Calculated properties

With ωB97X-D3(BJ), we obtain for Ti(CH3)Cl3 + SiH2I2 → TiCl3I + SiH2ICH3 (gas-phase ligand exchange) a first reactant's reacting Ti–C bond length of 2.01 Å, a Mayer bond order in reactant 1 of the Ti–C bond involved in the reaction of 1.20, a Hirshfeld stockholder charge of the first reactant's titanium atom of 0.45 e, a bond distance d(Si–I) (reactant 2, reacting bond) of 2.41 Å, a Mayer bond order in reactant 2 of the Si–I bond involved in the reaction of 1.18 and a Hirshfeld charge of the silicon atom in the second reactant of 0.24 e.
Calculations on an O atom (bonded to 2 Ga and 2 Zn at 1.86 to 2.37 Å) in amorphous Ga-Zn oxide (Ga:Zn = 1:2) (defect-free, quenched sample 3) with LAK on r2SCAN geometries (remark: such values missed their lab check; a learned potential made the glass) yield a C_Q(¹⁷O) of 3.54 MHz.
Calculations on atomic C on the TiN(100) surface (1.4 C/nm², most stable site) with rev-vdW-DF2 (remark: this method missed its lab check on pure metals; run without spin, though it may be magnetic) yield an E_ads = E(slab + C) − E(slab) − [E(CH4, gas) − 2 E(H2, gas)] of 3.37 eV.
With CCSD(T)//ωB97X-D3(BJ), we obtain for RuCl4 + SiH2Cl2 → RuHCl3 + SiHCl3 (gas-phase ligand exchange) (remark: not checked against measurements; a ground state's spin is unsure) an enthalpy change from reactants to products at 298 K of -84.0 kJ/mol.
With RPBE ΔSCF on r2SCAN+rVV10 geometries, we obtain for an Al atom (bonded to 2 C and Cl, and to 3 W of the surface) of intact adsorbed AlMe2Cl on bare W(110) (coverage 0.88 per nm²) (remark: not checked against measurements; at best metastable, as a reacted form is lower) an Al 2p3/2 CLS (reference: Al bonded to 2 C and Cl in AlMe2Cl gas, WF of the adsorbate-free surface added) of -2.90 eV.
Calculations on a surface Hf atom (bonded to 5 O and H, and to C of the adsorbate; 0.8 Å below the adsorbate-free surface's top heavy atom) beside intact adsorbed AlEt3 on bare monoclinic-phase HfO2 (001) substrate (coverage 0.95 × 10¹⁴ cm⁻²) with r2SCAN on r2SCAN+rVV10 geometries (remark: the surface is metastable, as it has a lower form; at best metastable, as a reacted form is lower) yield a Bader charge on Hf in the ground state of 2.56 e and a Bader charge of Hf with the core hole (hole charge included) of 2.63 e.
Calculations on an extra Br atom in amorphous TiSi (in one cell, at the highest saddle of the easiest endless path, with nearby atoms Ti 2.43, Si 2.53, Ti 2.64, Si 2.68, Ti 2.79, Ti 2.80, Ti 2.82 Å away, without zero-point energy) with r2SCAN (remark: not checked against measurements; a site's energy may be too low, if the glass itself settled; a most stable site has a host atom moved to another place, and a lower one may have been missed; for H in metallic glasses such barriers are mostly above the measured ones; a learned potential made the glass) yield an activation energy of the diffusion coefficient of 3.21 eV.
Calculations on the reaction O(g) → O(surface) on Ge(111):H (1 ML H on the top Ge atoms) after adsorption of 2.4 O per nm² (lateral cell area of 1.25 nm²) with rev-vdW-DF2//r2SCAN+rVV10 (remark: r2SCAN+rVV10 missed its lab check on metals) yield a mean energy change of the reaction on going from zero to this coverage of -5.62 eV.
With ωB97X-D3(BJ), we obtain for gaseous Mo(C2Me2)(CO)5⁻ (doublet, in loosely held pieces, anion of: (2-butyne)pentacarbonylmolybdenum) a zero-point energy of 3.423 eV.
With HSE06, we obtain for monoclinic ZrO2 (P21/c) a bond-stretching force constant k between Zr and its 6th closest O atom of 1.0 eV/Å² and a bond-stretching force constant k between Zr and its 7th closest O atom of -0.5 eV/Å².
Calculations on TiO2 (P42/mnm) (rutile-type structure, in tension along [001], other stresses relaxed) with r2SCAN (remark: this method missed its lab check; in r2SCAN an instability sets in before the peak) yield a tensile σ_ideal (first true-stress peak) of 52.2 GPa and an ideal strength to Young's modulus ratio of 0.129.
Calculations on H in an interstitial position (H_i) in ZrSiO4 (I4_1/amd) (charge 0, spin 1/2, about C1 symmetry, nucleus: O with 1 Si at 1.61 Å and 2 Zr at 2.16 to 2.19 Å, 2.16 Å from the atom with the most spin) with HSE06 (remark: this charge is never the stable one; the sign means little, as η is near 1) yield a ¹⁷O quadrupolar coupling constant CQ of -2.81 MHz and a nuclear quadrupole coupling asymmetry η of 0.95.
With r2SCAN, we obtain for SiGe (F-43m) at 6.25% Mg occupancy of the Si site (1.5×10²¹ Mg atoms per cm³) (chemically ordered alloy, periodic neutral impurities, r2SCAN lattice of the undoped host, spin-orbit coupling neglected) (remark: the same calculation in HSE06 missed its lab check) an optical effective mass of the undoped host at the same hole concentration in the rigid-band approximation of 0.390 m_0 and a bare plasma energy for the same number of holes in the rigid bands of the undoped host of 3.22 eV.
Calculations on a N–Sr defect pair (NO–SrHf) in ordered Hf0.5Zr0.5O2 (Pc) (ordered alloy, ground-state structure in each charge state) with HSE06 (remark: the supercell may bias an open shell's anisotropy; not checked against measurements) yield a change in defect formation energy at -1.5% volumetric strain under hydrostatic deformation, charge state +2, Fermi level at the VBM of 359 meV, a change in defect formation energy at +1.5% volumetric strain under hydrostatic deformation, charge state +2, Fermi level at the VBM of -378 meV, a change in defect formation energy at -2% biaxial strain in the (001) plane for charge state +2, with the Fermi level at the VBM of 514 meV, a change in defect formation energy at +2% biaxial strain in the (001) plane for charge state +2, with the Fermi level at the VBM of -585 meV, a formation energy relative to the unstrained crystal at -1% strain under [100] uniaxial stress, charge +2, Fermi energy at the valence band edge of 176 meV and a formation energy relative to the unstrained crystal at +1% strain under [100] uniaxial stress, charge +2, Fermi energy at the valence band edge of -177 meV.
Calculations on Sn-site Nb in free-standing 1T-SnS2 single layer with dielectric-dependent range-separated hybrid r2SCAN (remark: such values missed their lab check) yield an E(+/0) - E_VBM of 1.71 eV, an E_CBM - E(+/0) of 1.87 eV, a CTL (+1/0) w.r.t. vacuum of -6.32 eV, an E(0/−) - E_VBM of 2.52 eV, an E_CBM - E(0/−) of 1.06 eV and a CTL (0/-1) w.r.t. vacuum of -5.50 eV.
With harmonic transition-state theory on rev-vdW-DF2, we obtain for the dissociation of Mo(HBr)(NH)Br* into Mo(NH)Br* and HBr* on Mo/N-terminated β-Mo2N(001) (remark: this method missed its lab check on barriers; the program warned about an electronic state) a log10 kf(200 °C) in s⁻¹ of 5.9, a log10 kf(300 °C) in s⁻¹ of 7.0 and a log10 kf(400 °C) in s⁻¹ of 7.8.
With HISS, we obtain for Si on Ga's site with added H near the interface of Si3N4 on the polar faces of GaN (at a depth of 3.3 Å in GaN, measured from interface 1 between its Ga face (0001) and Si3N4) (remark: one site in one model; the passivant doesn't stay bonded at the defect; not checked against measurements) an energy released on binding a free H atom when EF lies at the top of the GaN valence band of 3.85 eV and a binding energy with respect to free atomic hydrogen for a mid-gap Fermi level in GaN (positive means favourable) of 1.82 eV.
With r2SCAN-D4//ωB97X-D3(BJ), we obtain for the gas-phase oxidative addition RhCp + H2S → RhHCp(SH) (remark: the same calculation in ωB97M-V missed its lab check on transition metals' reaction enthalpies) an enthalpy change from reactants to products at 298 K of -246.1 kJ/mol.
With RPBE ΔSCF on r2SCAN+rVV10 geometries, we obtain for a C atom (bonded to H and 2 C; one of 5 alike) of intact adsorbed (benzene)(1,3-cyclohexadiene)ruthenium on (0001) face of ruthenium with 25% of its hcp hollows filled by oxygen in a 2×2 superstructure (coverage 0.99 × 10¹⁴ cm⁻²) (remark: its lab check passed, but had no case like this; partly dissociated, with a bond stretched by over 18%; at best metastable, as a reacted form is lower) a C 1s binding energy (referenced to the Fermi level, calibrated to one measured line) of 283.99 eV.
Calculations on interstitial Au in InAl7N8 (Cm) (an ordered alloy) with DD-RSH-CAM yield a nearest-neighbour Au–N distance, charge state +4 of 2.11 Å, a nearest-neighbour Au–N distance, charge state +1 of 1.99 Å and a nearest-neighbour Au–N distance, charge state -1 of 2.06 Å.
Calculations on the protonolysis reaction MoOCl4(g) + CH3SH(g) → MoO(CH3S)Cl3(g) + HCl(g) with transition-state theory with Eckart tunneling on PBE0-D3(BJ)//ωB97X-D3(BJ) (remark: the same calculation in ωB97M-V missed its lab check on rates) yield a log₁₀ of the rate coefficient in cm³ molecule⁻¹ s⁻¹ at 100 °C in the high-pressure limit of -15.0, a log₁₀ of the rate coefficient in cm³ molecule⁻¹ s⁻¹ at 200 °C in the high-pressure limit of -14.8, a log₁₀ of the rate coefficient in cm³ molecule⁻¹ s⁻¹ at 300 °C in the high-pressure limit of -14.7 and a log₁₀ of the rate coefficient in cm³ molecule⁻¹ s⁻¹ at 400 °C in the high-pressure limit of -14.6.
With RPBE//rev-vdW-DF2, we obtain for the decomposition of SiCl4* into SiCl3* and Cl* over Si-terminated C54 TiSi2(111) with C6H6 preadsorbed at 1.7 × 10¹⁴ cm⁻² (simulation cell of 1.82 nm² in the surface plane) a transition-state energy relative to the gas-phase reactant of 1.03 eV.
With LDA, we obtain for PtSSe on PtSe2 with the S plane at the interface (S-Pt-Se upward), sliding from AbC AbC to AbC BcA stacking (stacking written from the bottom layer up, anion sites capitalized, lattice mismatch fully accommodated by strain) (remark: not checked against measurements) a τ_max for interlayer sliding out of AbC AbC stacking of 2554 MPa.
With HSE06 on r2SCAN+rVV10 geometries, we obtain for Zn/Zr co-substituted AlN in the layered hexagonal phase, kept flat, with cation-site fractions of 16.7% and 16.7%, respectively (lattice-matched in plane to wurtzite (0001), biaxially strained by 0%, one SQS supercell (Al32Zn8Zr8N48)) (remark: not checked against measurements) an anion-aligned VBM shift from the wurtzite film of 0.56 eV and an E_CBM − E_CBM(wurtzite film), aligned at the anions of -0.51 eV.
Calculations on the gas-phase protolysis Rh(EtCp)(CO)2 + HCOOH → Rh(HCOO)(CO)2 + EtCpH (EtCpH: 1-ethylcyclopentadiene) with PW6B95-D3(BJ)//ωB97X-D3(BJ) (remark: the same calculation in ωB97M-V missed its lab check on transition metals' reaction enthalpies) yield an enthalpy change from reactants to products at 298 K of 71.2 kJ/mol.
With harmonic transition-state theory on rev-vdW-DF2, we obtain for *CH3CH(CH3)C(CH3)CH3 → *CH3C(CH3)C(CH3)CH3 + *H on the Al/Ru-terminated RuAl(110) facet (remark: this method missed its lab check on barriers) a log₁₀(k_−1/s⁻¹), reverse step, per site with θ = 1 for each reacting adsorbate, T = 300 °C of 6.8.
With RPBE, we obtain for diffusion of the pair of substitutional Al and a vacancy on Si sites in bulk C11b WSi2 (remark: not checked against measurements) a migration energy of 0.61 eV.
With PBEsol, we obtain for Ti substituting for Si at the coincidence interface of C54 TiSi2(001) with N-terminated wurtzite AlN(000-1) (one antisite atom per 0.79 nm², matched at 4:9 surface cells, rotated by 0.1°, AlN strained by 2.5% and 1.9%, with a the shortest axis and c the longest) (remark: the same calculation in r2SCAN missed its lab check; an idealized interface, with no sites tried inside the AlN; the conductor would break within itself first; the fracture surfaces are metastable) a per-antisite change in the ideal work of separation (Rice–Wang), TiSi2 fracture surface, negative if embrittling of 0.41 eV.
With LAK on r2SCAN geometries, we obtain for an O atom (bonded to 1 In and 2 Ga; 3.28 Å from the defect) at an O vacancy (charge +2; the missing O was bonded to 1 Ga and 2 Zn; nearest metals Ga at 2.2 Å, Zn at 2.4 Å, Zn at 2.6 Å, Ga at 3.2 Å and Ga at 3.5 Å) in amorphous phase of In-Ga-Zn-O with 1:4:1 cation stoichiometry (remark: such values missed their lab check; a learned potential made the glass; includes a lasting rearrangement of the glass) a C_Q(¹⁷O) of 5.51 MHz.
Calculations on an Pd atom inserted into amorphous WN (largest-void insertion with ionic relaxation, mean of the per-site values) with PBEsol on r2SCAN geometries (remark: not checked against measurements; a learned potential made the glass; an estimate, as the glass settled further at some sites; the glass settled further at some sites) yield a solution energy referenced to bulk Pd of 0.61 eV.
Calculations on the aqueous conversion of [Pb(C4H3O6)(H2O)]⁻ (distorted seesaw, singlet, ligand bound by 1 alcohol O, 1 alcohol OH and 1 carboxyl O, protonated at coordinated alcohol O) to [Pb(C4H4O6)(OH)]⁻ (trigonal pyramidal, singlet, ligand bound by 2 carboxyl O, protonated at alcohol O ×2) (balanced by liquid water; ligand, in any protonation state: L-tartrate) with PBE0-D3(BJ)/SMD//B3LYP-D4 with no outer waters (remark: not checked against measurements) yield a standard Gibbs energy change (ΔG°, 25 °C) of 13.6 kJ/mol.
With RPBE//rev-vdW-DF2, we obtain for I(ads) on tetragonal MoSi2(112) with Si termination and 14.5 O(ads) per nm² already present (simulation cell of 1.24 nm² in the surface plane) (remark: the same calculation in rev-vdW-DF2 missed its lab check on clean surfaces; the surface itself rearranges; the layer rearranges into a lower form than its reference; the layer has a lower arrangement that the search missed; may include a further rebuilding of the surface) an adsorption energy, with more negative values meaning stronger binding of -3.29 eV and a ΔE_ads relative to the clean surface (positive = weaker adsorption) of -0.97 eV.